Calculated properties

## zinc-blende indium(III) phosphide, (Mg_In + O_P) complex, charge 0, C3v symmetry, local vibrational mode: the highest of 4, shared by the defect's Mg and O
HSE06 at r2SCAN's lattice results
remark: may lie within the host's longitudinal optical band
harmonic frequency calculated in the 64-atom host supercell with one k-point: 358 cm-1

## O vacancy with added F near the interface of Al2O3 on GaAs(001) terminated by As, 1.8 Å deep in a-Al2O3 from interface 1 (top As-terminated (001) surface of GaAs)
HSE06 results
remark: one site in one model; includes a wider rearrangement of the stack; its depth differs with its charge; not checked against measurements
fluorine binding energy (positive when bound, relative to the free atom) for a charge-conserving reaction at q = -1: 6.22 eV
binding energy relative to an isolated F atom with the Fermi level at midgap of GaAs (positive = bound): 5.33 eV
E_bind(F) (isolated-atom reference, exothermic positive, EF = E_CBM of GaAs): 5.96 eV

## reaction MoOCl4(g) + 7 SiHCl3(g) → MoSi2(s) + 4 SiCl4(g) + SiCl3OH(g) + 6 HCl(g)
RPBE//rev-vdW-DF2 results
remark: this method missed its lab check, putting depositions too far uphill
ΔE_elec of reaction: 0.44 eV
ΔG_rxn (200 °C, each gas at 1 bar): -1.01 eV
ΔG_rxn (300 °C, each gas at 1 bar): -1.31 eV
ΔG_rxn (400 °C, each gas at 1 bar): -1.61 eV

## h-boron nitride (P63/mmc), (N_B + O_N) complex, at the measured lattice, charge 0, spin 1/2, about Cs symmetry, nucleus: B with 3 N at 1.44 to 1.45 Å, 3.12 Å from the atom with the most spin, mean of 2 alike
r2SCAN on HSE06 geometries results
boron-11 quadrupole coupling constant (QCC): 3.75 MHz
net unpaired spin inside the atomic Voronoi polyhedron: 0.000 electrons